DFT results

Q: What does r2SCAN give for CuCoAl2 (#123) (+2.4% [110] uniaxial strain)?
A: The average DOS within approximately ±0.2 eV of the Fermi level is 0.495 states/eV per atom, the ⟨v_F⟩ is 4.253 10⁵ m/s, the elastic strain energy is 4.419 meV atom⁻¹ and the uniaxial stress (tension positive) is 4.934 GPa.

Q: What does LDA give for Ni6SbTe2 (I4mm) (+1% biaxial strain in the (110) plane)?
A: The average DOS within approximately ±0.2 eV of the Fermi level is 0.682 states/eV per atom, the elastic strain energy is 1.481 meV atom⁻¹ and the average in-plane normal stress (+ tensile, − compressive) is 1.722 GPa.

Task: estimate the LDA result for PdPt2NiSi4 (Pm).
Answer: average DOS within approximately ±0.2 eV of the Fermi level 0.266 states/eV per atom

Q: What does PBE give for CoAgAl (I4mm)?
A: The average DOS within approximately ±0.2 eV of the Fermi level is 0.470 states/eV per atom and the ⟨v_F⟩ is 4.347 10⁵ m/s.

Q: What does PBE+D3 give for NaCd (Pmmn)?
A: The average DOS within approximately ±0.2 eV of the Fermi level is 0.389 states/eV per atom.

Q: What does PBE give for Pd3Co3Fe2 (#115)?
A: The average DOS within approximately ±0.2 eV of the Fermi level is 0.772 states/eV per atom, the DOS spin polarization near E_F is -62.50 % and the highest spin magnetic moment among all atomic sites is 3.107 Bohr magnetons.

Task: estimate the rev-vdW-DF2 result for W2NbGeSi5 (#8).
Answer: average DOS within approximately ±0.2 eV of the Fermi level 0.263 states/eV per atom

Task: estimate the LDA (VWN) result for Pd2Ni2SiGe3 (Pm).
Answer: average DOS within approximately ±0.2 eV of the Fermi level 0.326 states/eV per atom

Q: What does WC give for LuN (Fm-3m) (+0.8% biaxial strain in the (001) plane)?
A: The average DOS within approximately ±0.2 eV of the Fermi level is 0.040 states/eV per atom.

Q: What does PBEsol give for WGeSi (Fdd2)?
A: The average DOS within approximately ±0.2 eV of the Fermi level is 0.407 states/eV per atom.

Q: What does vdW-DF-C09 give for Pb2Ge2C (Cm) (on the lattice of Sn2Ge2C) (remark: doubtful)?
A: The average DOS within approximately ±0.2 eV of the Fermi level is 0.266 states/eV per atom.

Task: estimate the r2SCAN result for Ga2NiLa (#65).
Answer: average DOS within approximately ±0.2 eV of the Fermi level 0.653 states/eV per atom

Q: What does PBE give for BaYAs (I4/mmm)?
A: The average DOS within approximately ±0.2 eV of the Fermi level is 1.061 states/eV per atom.

Q: What does revTPSS give for MnBi (manganese bismuthide) (#194) (pressure: 1.5 GPa)?
A: The average DOS within approximately ±0.2 eV of the Fermi level is 0.440 states/eV per atom, the ⟨v_F⟩ is 6.052 10⁵ m/s, the DOS spin polarization near E_F is 8.03 % and the highest spin magnetic moment among all atomic sites is 3.449 Bohr magnetons.
As measured, MnBi (low-temperature phase, NiAs type, P63/mmc) at ambient pressure has an ordered moment of 4 μB (for Mn, 10 K, neutron diffraction).

Q: What does PBEsol give for Cd3Nb (#221)?
A: The average DOS within approximately ±0.2 eV of the Fermi level is 0.406 states/eV per atom, the ⟨v_F⟩ is 4.895 10⁵ m/s, the VRH shear modulus G is 56.42 GPa, the VRH-averaged elastic modulus E is 145.4 GPa, the elastic tensor component C11 is 165.7 GPa and the elastic tensor component C12 is 89.46 GPa.

Q: What does r2SCAN give for NiRhRuCu (#216)?
A: The average DOS within approximately ±0.2 eV of the Fermi level is 0.974 states/eV per atom and the ⟨v_F⟩ is 1.920 10⁵ m/s.